Calculated properties

PbGaTaO5 (C2/c)
functional: r2SCAN
conduction-band effective mass: 1.20 m_e

ScMgCuTe₃ (P2₁/m)
functional: r²SCAN+rVV10
conduction-band effective mass: 0.50 m_e